First-principles data

| compound | space group | case | theory | remark | highest-frequency Γ mode without LO–TO splitting [1/cm] |
|---|---|---|---|---|---|
| hexagonal Pd2Ge | - | under biaxial strain of -3% in the (0001) plane | PET-OMat-S (machine-learned potential) | without LO-TO splitting | 239 |
| Sr3Al2O6 | I4/mmm | - | DFT (r2SCAN) | without LO-TO splitting | 739 |